tetragonal Na2InGaTe4 [I-42m, No. 121] / DFT (PBEsol) / computed band gap 0.40 eV
tetragonal Fe2AlSi [P4/mmm, No. 123], -2.4% isotropic strain within the (100) plane / r2SCAN meta-GGA / computed band gap 0.00 eV
tetragonal PNO [P-4, No. 81] / sX-LDA / computed band gap 5.64 eV
tetragonal HfPtPd2 [P4/mmm, No. 123] / WC / computed band gap 0.00 eV
triclinic Au5Sn [P-1, No. 2] / HSE06 hybrid DFT / computed band gap 0.00 eV; vs expt.: Au5Sn (R32): band gap 0 eV (a metal, no gap)
orthorhombic Cs2K2Na3LiTe4 [Fmm2, No. 42] / DFT (PBEsol) / computed band gap 1.95 eV
tetragonal AgIn3As2S2 [P-4m2, No. 115], under 1.5 GPa pressure / MN15 / computed band gap 2.06 eV
orthorhombic elemental fluorine (F) [Fmmm, No. 69], under 2 GPa pressure / HSE06+D3 (remark: doubtful: two programs disagree under rVV10) / computed band gap 5.63 eV
Sr2ZnCd3Sn2Si2 [C2], on the lattice of Sr2ZnCd3Ge2Si2 / r2SCAN meta-GGA / computed band gap 0.00 eV
tetragonal Y2LuGaN [P4/mmm, No. 123], in the unit cell of Y2ScGaN / HSE06 hybrid DFT / computed band gap 0.00 eV
hexagonal CeHCl2 [P6_3/mmc, No. 194] / LDA+U+SOC (remark: doubtful: the run may have ended in a false, metastable or unconverged electronic or spin state) / computed band gap 3.09 eV
cubic LiAgPtSn [F-43m, No. 216], in the unit cell of LiMgPtSn / r2SCAN meta-GGA / computed band gap 0.00 eV
hexagonal YFI2 [P6_3/mmc, No. 194] / LDA (VWN) / computed band gap 2.46 eV
tetragonal CoIrNi2Cu8 [I4/mmm, No. 139] / r2SCAN meta-GGA / computed band gap 0.00 eV
cubic TiGeO4 [F-43m, No. 216] / DFT-LDA / computed band gap 4.32 eV
hexagonal dinickel germanide (Ni2Ge) [P6_3/mmc, No. 194], +1% isotropic strain within the (11-20) plane / HISS / computed band gap 0.00 eV
hexagonal NiSn [P6_3/mmc, No. 194], -1.5% uniaxial deformation along [0001] / r2SCAN meta-GGA / computed band gap 0.00 eV
monoclinic Y3LuB4 [Cm, No. 8], -0.8% isotropic strain within the (001) plane / DFT-LDA / computed band gap 0.00 eV
tetragonal MoWSe6 [P4/n, No. 85] / MS0 / computed band gap 0.80 eV
NaYO2 [P63/mmc] / TM / computed band gap 3.87 eV
monoclinic Cs2Al2P2S [C2/m, No. 12], +1% isotropic strain within the (001) plane / TASK / computed band gap 3.01 eV
ScInN2 [C2/m] / DFT (PBEsol) / computed band gap 1.43 eV
rhombohedral LiSc2TaO6 [R3, No. 146], ε_biax = +2.25% in the (0001) plane, all other strains zero / QSGW / computed band gap 7.55 eV
tetragonal LiIn3Mn4Sn4 [I4mm, No. 107] / HSE12s / computed band gap 0.00 eV